DFT results

[r2SCAN] Nb3B2 (space group P4/mbm), (101) surface, 4.3 Å film: mean nearest-neighbor separation = 2.118 angstrom, slab thickness between the outermost nuclei = 3.450 angstrom, minimum nearest-neighbour distance = 1.767 angstrom
[r2SCAN] (110) L21 AlCu2Ti surface, 6.3 Å thick layer: mean nearest-neighbor separation = 2.559 angstrom, slab thickness between the outermost nuclei = 4.220 angstrom, minimum nearest-neighbour distance = 2.540 angstrom
[r2SCAN] ordered SnSe1.5S0.5, 2D form: mean nearest-neighbor separation = 2.662 angstrom, thickness d from the bottommost to the topmost atom = 3.181 angstrom, lattice parameter a = 7.587 angstrom, mean interatomic distance between sulfur and its 3 nearest neighbouring atoms = 2.606 angstrom, mean interatomic distance between selenium and its 3 nearest neighbouring atoms = 2.707 angstrom
[r2SCAN] (010) InLa2 surface (space group Pnma), 11.1 Å thick layer: mean nearest-neighbor separation = 3.356 angstrom, slab thickness between the outermost nuclei = 8.815 angstrom, minimum nearest-neighbour distance = 3.256 angstrom
[r2SCAN] (001) P4V surface (space group C2/c), 5.4 Å thick layer: mean nearest-neighbor separation = 2.210 angstrom, slab thickness between the outermost nuclei = 3.825 angstrom, minimum nearest-neighbour distance = 2.182 angstrom
[PBEsol] Hf2O, (001)-cut slab, approximately 8 Å thick, with Zr on the outermost Hf sites: mean nearest-neighbor separation = 2.171 angstrom, thickness d from the bottommost to the topmost atom = 6.059 angstrom, distance from a substituent to the closest unsubstituted atom of the slab = 2.121 angstrom
[r2SCAN] (110) ordered Sr0.5Ca2.5Mg2 surface (space group P4/mmm), 5.6 Å thick layer: mean nearest-neighbor separation = 3.392 angstrom, slab thickness between the outermost nuclei = 4.091 angstrom, minimum nearest-neighbour distance = 3.272 angstrom
[r2SCAN] W3Mo2 (space group Fmmm), (010) surface, 6.7 Å film: mean nearest-neighbor separation = 2.682 angstrom, slab thickness between the outermost nuclei = 4.337 angstrom, minimum nearest-neighbour distance = 2.677 angstrom
[HSE06] (101) Br2Cl4Rb2Zr surface (space group I4/m), 11.9 Å thick layer: mean nearest-neighbor separation = 2.726 angstrom, slab thickness between the outermost nuclei = 9.574 angstrom, minimum nearest-neighbour distance = 2.449 angstrom
[r2SCAN] (010) Co6FeGa3 surface (space group P21/m), 8.0 Å thick layer: mean nearest-neighbor separation = 2.403 angstrom, slab thickness between the outermost nuclei = 6.464 angstrom, minimum nearest-neighbour distance = 2.364 angstrom
[r2SCAN] (010) Al3CoCu2Hf2Zr surface (space group Amm2), 11.1 Å thick layer: mean nearest-neighbor separation = 2.480 angstrom, slab thickness between the outermost nuclei = 9.723 angstrom, minimum nearest-neighbour distance = 2.350 angstrom
[PBEsol] Sr2Pd2Ga, (100) film, about 10 Å thick (on the ordered crystal's own axes), with Ba for the outermost Sr: mean nearest-neighbor separation = 2.705 angstrom, thickness d from the bottommost to the topmost atom = 8.662 angstrom, distance from a substituent to the closest unsubstituted atom of the slab = 3.029 angstrom
[r2SCAN] (010) MoTa3 surface (space group Immm), 9.2 Å thick layer: mean nearest-neighbor separation = 2.727 angstrom, slab thickness between the outermost nuclei = 6.867 angstrom, minimum nearest-neighbour distance = 2.707 angstrom
[r2SCAN] Co5BSi2 (space group I4/mcm), (101) surface, 3.8 Å film: mean nearest-neighbor separation = 2.111 angstrom, slab thickness between the outermost nuclei = 2.548 angstrom, minimum nearest-neighbour distance = 1.823 angstrom
[r2SCAN] (110) AgMgSc4 surface (space group P4/mmm), 9.2 Å thick layer: mean nearest-neighbor separation = 2.995 angstrom, slab thickness between the outermost nuclei = 6.752 angstrom, minimum nearest-neighbour distance = 2.856 angstrom
[r2SCAN] (110) Co2NiPd2 surface (space group I4mm), 7.4 Å thick layer: mean nearest-neighbor separation = 2.431 angstrom, slab thickness between the outermost nuclei = 5.923 angstrom, minimum nearest-neighbour distance = 2.344 angstrom